First-principles data

We ran r²SCAN+rVV10 on Pd3InAs3 (space group Pc) and found that its net magnetization is 0.0 μB/atom. We ran r²SCAN+rVV10 on MgHg4Se5 (space group I-4m2) and found that its net magnetization is 0.0 μB/atom. When LaScSb (space group I4/mmm) is calculated with r²SCAN+rVV10, the density is 5.91 g cm⁻³, the atomisation energy per atom is 4.79 eV per atom and the total DOS at the Fermi energy is 0.698 per eV per atom. We ran r²SCAN+rVV10 on CuZrSbO5 (space group P21/c) and found that its net magnetization is 0.0 μB/atom.